Computed values

Crystal & System & Functional & Remark & Result \\
\hline
amorphous InGaZnO4 (cooled at 270 K/ps) & Ga atom (bonded to 4 O; 3.00 Å from the defect) at interstitial H (charge -1; as H on metal; nearest metals Zn at 1.7 Å, In at 1.8 Å, Ga at 3.0 Å, Zn at 3.0 Å and Ga at 3.5 Å) & r²SCAN & not checked against measurements; a learned potential made the glass; usually not the lowest form at this charge; without the cell's charged background, about 0.2 eV higher per unit of positive charge; with the core hole its sign may differ & initial-state Ga 1s binding-energy shift (relative to its element's mean in the defect-free film) 0.53 eV; initial-state Ga 1s binding-energy shift (relative to the same atom without the defect) -0.15 eV \\
amorphous In-Ga-Zn-O (In:Ga:Zn = 5:1:6) & Zn atom (bonded to 4 O; 2.14 Å from the defect) at an O vacancy (charge 0; the missing O was bonded to 1 In, 1 Ga and 2 Zn; nearest metals Ga at 1.5 Å, In at 2.0 Å, Zn at 2.1 Å, Zn at 2.8 Å and Zn at 2.9 Å) & HSE06 on r2SCAN geometries & such values missed their lab check; a learned potential made the glass; the sign means little, as η is near 1 & quadrupole coupling C_Q of ⁶⁷Zn -20.6 MHz \\
bare Si(100), with buckled dimers (p(2×2)) & C atom (in CO; bonded to O, and to Si of the surface) of reacted W(CO)6 (split into C5O5W (on Si) and CO (on Si)), coverage 0.85 per nm² & r2SCAN+rVV10 & other products may be lower & bond length C-O 1.14 Å; bond length C-Si (to the surface) 1.85 Å; height above the adsorbate-free surface's top heavy atom 1.0 Å \\
SiOCH, modeled as methylated amorphous SiO2 with 2.8 Si-CH3 and 1.4 OH per nm² & tris(acetylacetonato)ruthenium adsorbed on a full inhibitor layer of acetic acid (bound by AcOH + OH* → C2H3O2* + H2O; 0.7 per nm²), in-plane cell area 1.45 nm² & transition-state theory on optB88-vdW//r2SCAN+rVV10 & not checked against measurements; crowded by its periodic images; one patch of a glass that a learned potential made; the slab may have a lower form; with estimated vibrations & Arrhenius activation energy of molecular desorption (250 °C) 1.32 eV; log10 of the rate constant of molecular desorption in s⁻¹ (150 °C) 3.6; log10 of the rate constant of molecular desorption in s⁻¹ (250 °C) 6.6; log10 of the rate constant of molecular desorption in s⁻¹ (350 °C) 8.6 \\